Computed values

formula & symmetry & theory & remark & K/G & compressional wave velocity [km/s] & transverse acoustic velocity [km/s] & mean sound velocity vm [km/s] & characteristic Debye temperature Θ [K] & theoretical minimum κL [W/m·K] \\
\hline
CuNi2Se4 & Cmmm & r2SCAN meta-GGA & metallic, and in good metals electrons carry most of the heat & 2.64 & 4.43 & 2.22 & 2.49 & 282 & 0.71 \\
La3PI3 & I4_132 & r2SCAN+rVV10 & metallic, and in good metals electrons carry most of the heat & 1.84 & 3.43 & 1.93 & 2.14 & 196 & 0.38 \\
K3GdP2O8 & P2_1/m & r2SCAN meta-GGA & - & 1.86 & 5.10 & 2.85 & 3.18 & 392 & 1.0 \\
VPrGe3 & P6_3/mmc & r2SCAN meta-GGA & metallic, and in good metals electrons carry most of the heat & 1.42 & 5.07 & 3.06 & 3.38 & 374 & 0.86 \\
LaAlP2O8 & P-3 & r2SCAN meta-GGA & - & 1.14 & 6.24 & 3.96 & 4.36 & 574 & 1.5 \\
Al4Au2LaGe & P4/nmm & r2SCAN meta-GGA & metallic, and in good metals electrons carry most of the heat & 1.86 & 4.89 & 2.74 & 3.05 & 337 & 0.80 \\
WTaSe4 & Pm & r2SCAN+rVV10 & - & 1.44 & 3.31 & 1.98 & 2.19 & 236 & 0.53 \\
C16H20O & P2_1 & r2SCAN+rVV10 & - & 2.45 & 3.75 & 1.93 & 2.16 & 314 & 1.0 \\